Computed values

Q: What does r²SCAN+U give for Cs₃SrV₂F₉ (P3̄m1)?
A: The theoretical energy band gap is 3.3 eV.

Task: estimate the HSE06 result for Y₆Si₂Te₃Se (C2/m).
Answer: theoretical energy band gap 0.0 eV

Task: estimate the r²SCAN+rVV10 result for C₁₄H₃₈N₈NiO₁₂ (P1̄).
Answer: theoretical energy band gap 1.4 eV

Q: What does HSE06 give for SrAc3Fe4O12 (Amm2)?
A: The theoretical energy band gap is 0.0 eV.

Q: What does r²SCAN+rVV10 give for C₁₄H₁₈Cu₂N₂O₁₄ (P1̄)?
A: The theoretical energy band gap is 1.5 eV.

Task: estimate the r2SCAN result for CuMgGe₂O₆ (C2/c).
Answer: theoretical energy band gap 0.9 eV

Task: estimate the HSE06 result for BaFeIrO₆ (P312).
Answer: theoretical energy band gap 0.8 eV

Task: estimate the HSE06 result for Tl₂CaFeF₆ (I4/mmm).
Answer: theoretical energy band gap 2.5 eV

Task: estimate the HSE06 result for Rb₂ZrMo₃O₁₂ (C2/c).
Answer: theoretical energy band gap 5.1 eV

Q: What does HSE06 give for BiCdVO₅ (Pna2₁)?
A: The theoretical energy band gap is 3.9 eV.

Q: What does HSE06 give for Rb₅AgP₂ (P6₃/mmc)?
A: The theoretical energy band gap is 0.9 eV.

Q: What does HSE06 give for GaTa(PO₄)₂(SO₄) (Cc)?
A: The theoretical energy band gap is 5.2 eV.

Task: estimate the r2SCAN result for V₄MnRu₃ (P4/mmm).
Answer: theoretical energy band gap 0.0 eV

Task: estimate the HSE06 result for BaZr₄N₆ (Cmcm).
Answer: theoretical energy band gap 1.3 eV

Task: estimate the r2SCAN result for hollandite KIr₄O₈ (C2/m).
Answer: theoretical energy band gap 0.0 eV

Task: estimate the r2SCAN result for Sc4Nb2Sn3N3 (C2/c).
Answer: theoretical energy band gap 0.0 eV

Q: What does HSE06 give for LiCa2BiSe4 (P2/m)?
A: The theoretical energy band gap is 2.2 eV.

Q: What does HSE06 give for CsYMnI₆ (P312)?
A: The theoretical energy band gap is 3.9 eV.

Q: What does HSE06 give for Ag₃ZrF₇ (Cm)?
A: The theoretical energy band gap is 3.5 eV.

Q: What does HSE06 give for LaAuGe (P6₃/mmc)?
A: The theoretical energy band gap is 0.0 eV.

Task: estimate the HSE06 result for C6H14N8O4 (P21/c).
Answer: theoretical energy band gap 4.2 eV

Q: What does r2SCAN give for YAuSn (P6₃mc)?
A: The theoretical energy band gap is 0.0 eV.

Q: What does r²SCAN+rVV10 give for TiNbTe₄ (P2/m)?
A: The theoretical energy band gap is 0.0 eV.

Task: estimate the r2SCAN result for Pd₅Ag₂Sn (I4/mmm).
Answer: theoretical energy band gap 0.0 eV